bare Mo(110) versus amorphous SiO2 with 4.1 OH per nm², initial uptake of MoOCl4 after the inhibitor 3-hexyne (100 Pa; a full layer wherever it stays), precursor at 10 Pa | transition-state theory on optB88-vdW//r2SCAN+rVV10 (no better than guessing on published processes) (remark: r2SCAN+rVV10 missed its lab check on sticking probabilities; first steps on ideal surfaces, not a film's selectivity; one patch of a glass that a learned potential made; the slab has a lower form; this approach missed its lab check on selectivity; uptake on Mo(110) is rough) | log10 of the uptake rate ratio of Mo(110) to SiO2 at 250 °C: 1.0